{"formula": "YScSi(100) surface", "sg": "I4/mmm, no. 139", "case": "slab thickness = 8.3 Å", "xc": "DFT (PBEsol)", "DOS within ~0.2 eV of EF [states/eV per atom]": 1.412}
{"formula": "Ir₄InSe₈(001) surface", "sg": "F-43m, no. 216", "case": "slab thickness = 5.3 Å", "xc": "DFT (PBEsol)", "DOS within ~0.2 eV of EF [states/eV per atom]": 0.638}
{"formula": "Ba₄In₂Te₅Se₃", "sg": "P1, no. 1", "xc": "r2SCAN meta-GGA", "enthalpy of formation [eV per atom]": -1.43}
{"formula": "MgNi₂Cu₃(0001) surface", "sg": "R-3m, no. 166", "case": "slab thickness = 18.8 Å", "xc": "r²SCAN+rVV10", "E_vac − EF [eV]": 4.28}